Sc4C3 in I-43d, cubic, -0.8% isotropic strain within the (110) plane; HSE; theoretical band gap: 0.98 eV
calcium subnitride in R-3m, rhombohedral; optB88-vdW; theoretical band gap: 0.00 eV
Al5Sb3Te3 in Pmm2, orthorhombic, +1% isotropic strain within the (001) plane; HSE; theoretical band gap: 1.45 eV
TiMo2S2Se4 in P3m1, trigonal, uniaxially strained by -1% along [1-100]; MS-B86bl; theoretical band gap: 0.00 eV
In7GaTe3Se5 in P3m1, at 4.5 GPa; LDA (remark: doubtful: the gap is so narrow that the bands may be crossed or inverted); theoretical band gap: 0.03 eV
LuBiO4 in P21/c, monoclinic, uniaxially strained by -1% along [001]; r²SCAN; theoretical band gap: 1.16 eV
tin sesquiselenide in R-3m, rhombohedral, with the lattice vectors of Sn2Te3; r²SCAN+rVV10 (remark: doubtful: it relaxed to a cell whose proportions differ from the given one's by over 8%); theoretical band gap: 0.00 eV
CsCl-type CaCd; HSE; theoretical band gap: 0.00 eV
CrMnAs2 in Pmn21, orthorhombic; HSE (remark: doubtful: it relaxed to a cell whose proportions differ from the given one's by over 8%); theoretical band gap: 0.00 eV
MgNiGe2 in Cmcm, orthorhombic; GGA-PBEsol; theoretical band gap: 0.00 eV
C6Cl6 in P21/c; GW (G₀W₀@r²SCAN); theoretical band gap: 6.04 eV
LaCdPS in R-3m; BEEF-vdW; theoretical band gap: 0.77 eV
AgPS3 in Immm, orthorhombic; revPBE0; theoretical band gap: 3.11 eV
Al5As3Se3 in Pmm2, orthorhombic; HSE; theoretical band gap: 2.11 eV
CdZnSeTe in R3m, rhombohedral; HSE; theoretical band gap: 0.81 eV
HfZrS2Se2 in Cm, monoclinic; rVV10; theoretical band gap: 0.62 eV
Cs2TcF6 in P-3m1, trigonal, under +0.75% shear between [1-100] and [0001]; r²SCAN; theoretical band gap: 0.00 eV
ZrNbPt2Pd4 in P4/mmm; HSE; theoretical band gap: 0.00 eV
W2Sn3SSe9 in P3m1, trigonal; rev-vdW-DF2; theoretical band gap: 0.00 eV
Fe4CoNi15 in P4/mmm, tetragonal, P = 12 GPa; vdW-DF2; theoretical band gap: 0.00 eV
Hf4PtPd in P4/mmm; LDA; theoretical band gap: 0.00 eV
C13H6S12 in P-1; HSEsol; theoretical band gap: 1.58 eV
TaMo3Ni2Co2 in Fmm2, orthorhombic; HSE; theoretical band gap: 0.00 eV
MgYCu2 in P63/mmc, at 10 GPa; LAK; theoretical band gap: 0.00 eV